Calculated properties

Crystal, Space group, Case, Theory, Remark, Result
YPdNiIn intermetallic, -, "slab cut parallel to the (110) plane, approximately 9 Å thick", DFT (PBEsol), -, calculated band gap 0.0 eV
tetragonal V2Pd5Au intermetallic, I4/mmm, -, DFT (r2SCAN), not the ground state, N(E) within ~0.4 eV of E_F 0.665 states/eV per atom; spin polarisation in the vicinity of the Fermi level 64.79 %; maximum spin magnetic moment on a single atom 1.930 μ_B; formation energy referenced to the Pm-3m phases of VPd3 and VAu3 -34.78 meV/atom
rhombohedral Y3Mn3S8 (yttrium manganese sulfide), R-3m, "substitutional nickel impurity at the manganese site (4-fold site), site fraction 1/6", PBEsol+DMFT, not the ground state, highest long-lived on-site d-electron moment in the paramagnetic (PM) phase 4.445 μ_B; maximum equal-time d-shell moment 4.499 μ_B
orthorhombic SnCdSCl2, Cmcm, "two-dimensional crystal, 2L", HSE12s, -, electron effective mass m* 0.48 m₀
rhombohedral Ba2AgSi (barium silver silicide), R3m, "(11-20) slab, 9.1 Å thick layer", DFT (r2SCAN), -, E_vac − E_F 2.4 eV
Nb6PtGa, I4/mmm, -, HSE12s, -, N(E) within ~0.2 eV of E_F 0.708 states/eV per atom
tetragonal TaFe2Al intermetallic, P4/mmm, "neutral missing aluminum atom, 32-atom cell, chemical potentials of the pure elements", OFR2, doubtful: it includes the strain energy of another functional's geometry, E_f 4.7 eV
monoclinic W5Mo7 intermetallic, P2/m, "neutral missing tungsten atom (site 3 of 4), 24-site supercell", SCAN+rVV10, -, N(E) within ~0.4 eV of E_F 0.529 states/eV per atom
orthorhombic Y3Sn7 intermetallic, Cmmm, "(010) slab, 13.1 Å thick layer", MVS, -, E_vac − E_F 4.0 eV
hexagonal AlYCO(11-20), P6_3mc, 3.4 Å thick layer, DFT (r2SCAN), -, calculated minimum direct band gap 1.902 eV
trigonal B6N3P2As, P3m1, "neutral missing nitrogen atom (site 3 of 3), 48-atom cell, chemical potentials of the pure elements", SevenNet-0 (machine-learned potential), "doubtful: the cell, or its vacuum, may be too small for this result", E_f 1.8 eV
hexagonal Zr3PtPd2Zn3 intermetallic, P-62m, "(10-10) slab, 12.3 Å thick layer", DFT (r2SCAN), -, E_vac − E_F 3.9 eV
orthorhombic AsOF, Pna2_1, "substitutional silicon impurity at the arsenic site, site fraction 1/8", rVV10, -, net spin magnetic moment per cell 1 μ_B; maximum spin magnetic moment on a single atom 0.146 μ_B
MgYRh, Pnma, "(010) surface, 8.1 Å film", DFT (r2SCAN), doubtful, N(E) within ~0.2 eV of E_F 0.502 states/eV per atom
rhombohedral SnGe (tin germanide), R3m, "neutral missing tin atom (site 4 of 7), 42-site supercell, μ_Sn at the Sn-rich limit", DFT (r2SCAN), -, E_f 1.2 eV
trigonal Rh7Co2 intermetallic, P-31m, -, r²SCAN+rVV10, not the ground state, N(E) within ~0.4 eV of E_F 1.236 states/eV per atom; spin polarisation in the vicinity of the Fermi level -9.21 %; maximum spin magnetic moment on a single atom 2.255 μ_B